Simulation summary

The point defect Ta_Al in alpha-aluminum fluoride was studied in HSE, where its Ta–F nearest-neighbour bond length for charge +2 equals 1.89 Å, its displacement of Ta from the lattice site in charge state +2 equals 0.00 Å, its Ta–F nearest-neighbour bond length for charge +1 equals 1.94 Å, its displacement of Ta from the lattice site in charge state +1 equals 0.01 Å, its Ta–F nearest-neighbour bond length for charge 0 equals 2.03 Å and its displacement of Ta from the lattice site in charge state 0 equals 0.00 Å.